First-principles data

Formula; Space group; System; Functional; Result
MgAg(10-10) surface; R-3m; d_slab = 5.2 Å; DFT-LDA; "average nearest-neighbour interatomic distance 2.654 Å; vertical distance between the film's topmost and bottommost nuclei 3.430 Å; shortest interatomic distance 2.597 Å"
AgCuNiSn; Pmn21; (100) surface, 8.7 Å film; GGA-PBEsol; "average nearest-neighbour interatomic distance 2.587 Å; vertical distance between the film's topmost and bottommost nuclei 6.820 Å; shortest interatomic distance 2.509 Å"
PdNiGe2(100) surface; Pmn21; d_slab = 7.1 Å; GGA-PBE; "average nearest-neighbour interatomic distance 2.394 Å; vertical distance between the film's topmost and bottommost nuclei 5.307 Å; shortest interatomic distance 2.315 Å"
magnesium monoxide; -; film, in (001) orientation,, t ≈ 8 Å, outermost Mg atoms replaced with Zn; GGA-PBEsol; "average nearest-neighbour interatomic distance 2.105 Å; height difference Δz between the highest and lowest atoms 6.412 Å; first-neighbor distance from a substitutional site to the film's host atoms 2.105 Å"
Ga3AlP2As2(010) surface; Cm; d_slab = 5.9 Å; GGA-PBEsol; "average nearest-neighbour interatomic distance 2.369 Å; vertical distance between the film's topmost and bottommost nuclei 4.519 Å; shortest interatomic distance 2.323 Å"
MnNiAl2; P4/mmm; (110) surface, 7.9 Å film; GGA-PBE; "average nearest-neighbour interatomic distance 2.479 Å; vertical distance between the film's topmost and bottommost nuclei 6.161 Å; shortest interatomic distance 2.420 Å"
ordered Mg0.5Zn0.5Te(11-20) surface; P3m1; d_slab = 6.6 Å; GGA-PBEsol; "average nearest-neighbour interatomic distance 2.633 Å; vertical distance between the film's topmost and bottommost nuclei 4.900 Å; shortest interatomic distance 2.563 Å"
nickel monogermanide; -; film, in (001) orientation,, t ≈ 9 Å, outermost Ge atoms replaced with Al; GGA-PBEsol; "average nearest-neighbour interatomic distance 2.319 Å; height difference Δz between the highest and lowest atoms 7.053 Å; first-neighbor distance from a substitutional site to the film's host atoms 2.313 Å"
B2NP(11-20) surface; P3m1; d_slab = 8.6 Å; GGA-PBEsol; "average nearest-neighbour interatomic distance 1.627 Å; vertical distance between the film's topmost and bottommost nuclei 8.030 Å; shortest interatomic distance 1.447 Å"
PdAu; -; (11-20) film, about 7 Å thick ({110} on the underlying cubic axes), with Ag for the outermost Pd; GGA-PBE; "average nearest-neighbour interatomic distance 2.841 Å; height difference Δz between the highest and lowest atoms 5.834 Å; first-neighbor distance from a substitutional site to the film's host atoms 2.834 Å"
ordered Ta0.5Nb0.5C(11-20) surface; R-3m; d_slab = 9.4 Å; GGA-PBEsol; "average nearest-neighbour interatomic distance 2.154 Å; vertical distance between the film's topmost and bottommost nuclei 7.877 Å; shortest interatomic distance 2.071 Å"
Ta2TiC3(100) surface; C2/m; d_slab = 13.2 Å; GGA-PBEsol; "average nearest-neighbour interatomic distance 2.147 Å; vertical distance between the film's topmost and bottommost nuclei 11.08 Å; shortest interatomic distance 2.065 Å"